r2SCAN + spin-orbit coupling run on FeNi₃Al₄ (P4/mmm) finished: magnetic anisotropy constant = 0.017 MJ/m³, magnetic anisotropy energy = 0.010 meV per magnetic atom
r2SCAN + spin-orbit coupling run on vanadium antimonate (I4₁md) finished: magnetic anisotropy constant = 0.013 MJ/m³, magnetic anisotropy energy = 0.0052 meV per magnetic atom
r2SCAN + spin-orbit coupling run on Co₃Ni (Cmmm) finished: magnetic anisotropy constant = 0.21 MJ/m³, magnetic anisotropy energy = 0.014 meV per magnetic atom, magnetic anisotropy field = 0.30 T, magnetic hardness parameter = 0.30, bound on the energy product = 337 kJ/m³
r2SCAN + spin-orbit coupling run on Ce₂Fe₂O₅S₂ (I4/mmm) finished: magnetic anisotropy constant = -0.72 MJ/m³, magnetic anisotropy energy = -0.38 meV per magnetic atom